Computed values

a free-standing (101) film of 6 cation layers cut from tetragonal (P42/nmc) ZrO2, indexed on a 3.6 × 3.6 × 5.2 Å cell, bare, doped with 2 Sm for Zr and 1 O vacancy per 45 Å² cell, dopants in the outermost cation layer by PBEsol on r2SCAN+rVV10 geometries (remark: the same calculation in r2SCAN+rVV10 missed its lab check; the doped film is only metastable with the dopants in the middle) -> E_seg, energy with the dopants at the segregated site minus that with them at the film center -0.554 eV per Sm
Pca2_1 Hf0.5Zr0.5O2 (001) slab in vacuum (6 cation layers), polar axis c, Hf and Zr in alternating planes, 1×2 cell, with 2 OH⁻ on the positive face and 2 H⁺ on the negative face, doped with 2 Sm for Hf and 1 O vacancy per 53 Å² cell, dopants in the outermost cation layer at the positive face by LDA on r2SCAN+rVV10 geometries (remark: the same calculation in r2SCAN+rVV10 missed its lab check; includes a lasting rearrangement of the host; the doped film is only metastable with the dopants in the middle; includes a rearrangement of a face with the dopants in the middle) -> E_seg, energy with the dopants at the segregated site minus that with them at the film center -0.368 eV per Sm